Computed values

* rhombohedral MgZnHf2O6 (R3): DFT (PBEsol) (remark: doubtful) hole effective mass m_h* harmonically averaged over directions 2.138 m_e
* Mg4HfN4 (P-43m): revPBE hole effective mass m_h* harmonically averaged over directions 1.242 m_e
* rhombohedral BaSrPI (R3m): DFT (PBEsol) (remark: doubtful) hole effective mass m_h* harmonically averaged over directions 1.394 m_e
* Ga4Al2SbPAs4 (C2), -1% biaxial strain in the (001) plane: DFT (PBEsol) hole effective mass m_h* harmonically averaged over directions 0.127 m_e, energy difference ΔE with respect to the unstrained lattice 1.709 meV/atom, ⟨σ_∥⟩ (tension positive) -1.126 GPa
* Hf2ZrTiO8 (I-42m), +2% uniaxial strain along [110]: revTPSS hole effective mass m_h* harmonically averaged over directions 1.590 m_e, energy difference ΔE with respect to the unstrained lattice -0.926 meV/atom, σ_uniaxial (tensile > 0) -0.542 GPa
* demicheleite-(Cl) (BiSCl) (Pnma), -1% biaxial strain in the (001) plane: PBE+D3(BJ) hole effective mass m_h* harmonically averaged over directions 0.787 m_e, energy difference ΔE with respect to the unstrained lattice 0.646 meV/atom, ⟨σ_∥⟩ (tension positive) -0.378 GPa
* tetragonal Sr2ZrTiO6 (P4/mmm): DFT (r2SCAN) (remark: doubtful) hole effective mass m_h* harmonically averaged over directions 1.318 m_e
* monoclinic W2Mo2S3Se5 (Cm), +2% isotropic strain within the (100) plane: PBE+D3(BJ) hole effective mass m_h* harmonically averaged over directions 0.731 m_e, energy difference ΔE with respect to the unstrained lattice 10.92 meV/atom, ⟨σ_∥⟩ (tension positive) 4.622 GPa
* rhombohedral InF3 (R-3c): DFT (r2SCAN) (remark: doubtful) hole effective mass m_h* harmonically averaged over directions 3.030 m_e
* orthorhombic SrH4O3 (Pmc2_1), -0.8% isotropic strain within the (100) plane: PBE+D3(BJ) (remark: doubtful) hole effective mass m_h* harmonically averaged over directions 3.008 m_e
* Ta2O5 (Pmmn), -1.5% biaxial strain in the (100) plane: DFT (PBE) hole effective mass m_h* harmonically averaged over directions 2.224 m_e, energy difference ΔE with respect to the unstrained lattice 7.183 meV/atom, ⟨σ_∥⟩ (tension positive) -5.697 GPa
* TiSn3S7Se (P3m1): DFT (PBEsol) (remark: doubtful: the gap is so narrow that the bands may be inverted) hole effective mass m_h* harmonically averaged over directions 0.554 m_e